Simulation summary

C8H6CdClN3O3S (space group P2_1) was studied in r2SCAN+rVV10, where its stiffness coefficient c11 equals 37.0 GPa, its stiffness coefficient c12 equals 17.1 GPa, its stiffness coefficient c13 equals 30.4 GPa, its stiffness coefficient c22 equals 46.1 GPa, its stiffness coefficient c23 equals 17.9 GPa and its stiffness coefficient c33 equals 50.8 GPa.
Within r²SCAN, Zn2SrBaSi2 (space group P-3m1) is found to have a stiffness coefficient c11 of 117 GPa, a stiffness coefficient c12 of 18.7 GPa, a stiffness coefficient c13 of 29.7 GPa, a stiffness coefficient c33 of 78.6 GPa, a stiffness coefficient c44 of 35.8 GPa and a stiffness coefficient c14 of 2.9 GPa.
Within r²SCAN, RhTi6Ge2 (space group P-62m) is found to have a stiffness coefficient c11 of 232 GPa, a stiffness coefficient c12 of 89.8 GPa, a stiffness coefficient c13 of 113 GPa, a stiffness coefficient c33 of 155 GPa and a stiffness coefficient c44 of 86.2 GPa.
TiScSb (space group I4/mmm) was studied in r²SCAN, where its stiffness coefficient c11 equals 118 GPa, its stiffness coefficient c12 equals 57.9 GPa, its stiffness coefficient c13 equals 63.8 GPa, its stiffness coefficient c33 equals 178 GPa, its stiffness coefficient c44 equals 49.4 GPa and its stiffness coefficient c66 equals 89.7 GPa.
Within r²SCAN, SnAg5 (space group C2/m) is found to have a stiffness coefficient c11 of 137 GPa, a stiffness coefficient c12 of 79.5 GPa, a stiffness coefficient c13 of 67.7 GPa, a stiffness coefficient c22 of 137 GPa, a stiffness coefficient c23 of 66.6 GPa and a stiffness coefficient c33 of 146 GPa.
Within r2SCAN+rVV10, mercuric cyanamide (space group P2_1/c) is found to have a stiffness coefficient c44 of 7.6 GPa, a stiffness coefficient c55 of 6.1 GPa, a stiffness coefficient c66 of 23.3 GPa, a stiffness coefficient c15 of 13.8 GPa, a stiffness coefficient c25 of 5.7 GPa and a stiffness coefficient c35 of 0.4 GPa.
C11H19NO4 (space group P1) was studied in r2SCAN+rVV10, where its stiffness coefficient c45 equals 2.7 GPa, its stiffness coefficient c46 equals 0.0 GPa and its stiffness coefficient c56 equals -1.8 GPa.
Zn(H2PO2)2·H2O (space group P2_1/c) was studied in r²SCAN, where its stiffness coefficient c11 equals 65.6 GPa, its stiffness coefficient c12 equals 30.9 GPa, its stiffness coefficient c13 equals 24.5 GPa, its stiffness coefficient c22 equals 36.5 GPa, its stiffness coefficient c23 equals 31.6 GPa and its stiffness coefficient c33 equals 51.4 GPa.
Within r2SCAN+rVV10, Sn3AuSb2 (space group Immm) is found to have a stiffness coefficient c11 of 84.8 GPa, a stiffness coefficient c12 of 73.0 GPa, a stiffness coefficient c13 of 19.2 GPa, a stiffness coefficient c22 of 99.9 GPa, a stiffness coefficient c23 of 30.1 GPa and a stiffness coefficient c33 of 153 GPa.
Pb13Rh4Sr3 (space group Pm-3n) was studied in r²SCAN, where its stiffness coefficient c11 equals 107 GPa, its stiffness coefficient c12 equals 39.4 GPa and its stiffness coefficient c44 equals 21.1 GPa.
Nd2AlGe6 (space group C2/m) was studied in r²SCAN, where its stiffness coefficient c44 equals 55.2 GPa, its stiffness coefficient c55 equals 49.6 GPa, its stiffness coefficient c66 equals 50.4 GPa, its stiffness coefficient c15 equals 3.3 GPa, its stiffness coefficient c25 equals -1.4 GPa and its stiffness coefficient c35 equals -0.8 GPa.
Within r²SCAN, In2ScF6 (space group P-1) is found to have a stiffness coefficient c24 of 2.6 GPa, a stiffness coefficient c25 of -0.5 GPa, a stiffness coefficient c26 of -16.1 GPa, a stiffness coefficient c34 of -3.8 GPa, a stiffness coefficient c35 of 0.4 GPa and a stiffness coefficient c36 of -12.6 GPa.